{"compound": "Co2Sc3Mg", "space_group": "#123", "method": "WC", "remark": "doubtful", "density of states N(E) averaged over approximately EF ± 0.2 eV [states/eV per atom]": 0.608, "spin polarization P close to the Fermi level [%]": 35.81}
{"compound": "MoBaSbO6", "space_group": "#149", "method": "PBEsol+U", "density of states N(E) averaged over approximately EF ± 0.2 eV [states/eV per atom]": 0.268}
{"compound": "ZrRu2Sn", "space_group": "Fm-3m", "system": "+1% biaxial strain in the (001) plane, other dimensions held", "method": "rev-vdW-DF2", "density of states N(E) averaged over approximately EF ± 0.2 eV [states/eV per atom]": 0.123, "strain energy [meV per atom]": 4.684, "average in-plane normal stress (+ tensile, − compressive) [GPa]": 4.286}
{"compound": "TiRu2Ta", "space_group": "#225", "method": "DFT-PBEsol", "density of states N(E) averaged over approximately EF ± 0.2 eV [states/eV per atom]": 0.942, "average vF [10⁵ m/s]": 3.291, "polarization-averaged intraband plasma energy [eV]": 5.068, "orientationally averaged ρλ figure of merit [10⁻¹⁶ Ω m²]": 9.395}
{"compound": "PdNbTa2", "space_group": "#123", "method": "vdW-DF-cx", "density of states N(E) averaged over approximately EF ± 0.2 eV [states/eV per atom]": 0.909, "average vF [10⁵ m/s]": 3.884}
{"compound": "IrZnIn2", "space_group": "P63/mmc", "method": "r2SCAN+SOC", "density of states N(E) averaged over approximately EF ± 0.2 eV [states/eV per atom]": 0.223}
{"compound": "TiTa2NbC2", "space_group": "Pm", "method": "DFT (LDA)", "density of states N(E) averaged over approximately EF ± 0.2 eV [states/eV per atom]": 0.691}
{"compound": "AlNiP", "space_group": "#216", "method": "SOGGA11", "density of states N(E) averaged over approximately EF ± 0.2 eV [states/eV per atom]": 0.212, "average vF [10⁵ m/s]": 4.771, "GH [GPa]": 29.77, "isotropic Young's modulus in the Voigt–Reuss–Hill (VRH) scheme [GPa]": 82.32, "elastic tensor component C11 [GPa]": 135.9, "elastic tensor component C12 [GPa]": 107.2}
{"compound": "AuMnHf2", "space_group": "#123", "system": "on the lattice of Hf2MoAu", "method": "TPSS", "density of states N(E) averaged over approximately EF ± 0.2 eV [states/eV per atom]": 0.647, "average vF [10⁵ m/s]": 3.891}
{"compound": "Ni2PtFe3", "space_group": "#65", "method": "DFT-r2SCAN", "density of states N(E) averaged over approximately EF ± 0.2 eV [states/eV per atom]": 0.590, "spin polarization P close to the Fermi level [%]": -52.23, "maximum local spin moment [μB]": 3.109}
{"compound": "CuCo3Ta2", "space_group": "#166", "system": "+6.75% shear strain between [0001] and [1-100]", "method": "DFT-r2SCAN", "density of states N(E) averaged over approximately EF ± 0.2 eV [states/eV per atom]": 0.924, "strain energy [meV per atom]": 19.58, "shearing stress [GPa]": 7.517}
{"compound": "Al4Ga2Sr", "space_group": "#65", "method": "DFT-r2SCAN", "density of states N(E) averaged over approximately EF ± 0.2 eV [states/eV per atom]": 0.443}
{"compound": "chromium tetraboride", "space_group": "#71", "system": "+0.8% biaxial strain in the (001) plane", "method": "DFT-PBEsol", "density of states N(E) averaged over approximately EF ± 0.2 eV [states/eV per atom]": 0.111, "strain energy [meV per atom]": 1.948, "average in-plane normal stress (+ tensile, − compressive) [GPa]": 5.176}
{"compound": "CuWHf2", "space_group": "#123", "system": "on the lattice of Ti2WCu", "method": "vdW-DF-C09", "density of states N(E) averaged over approximately EF ± 0.2 eV [states/eV per atom]": 0.746, "average vF [10⁵ m/s]": 4.678}
{"compound": "AlRuSc2", "space_group": "#123", "system": "at 1.5 GPa", "method": "AM05", "density of states N(E) averaged over approximately EF ± 0.2 eV [states/eV per atom]": 0.416, "average vF [10⁵ m/s]": 4.799}
{"compound": "LaNiSb2", "space_group": "P4/nmm", "method": "DFT-HSE06", "density of states N(E) averaged over approximately EF ± 0.2 eV [states/eV per atom]": 0.409}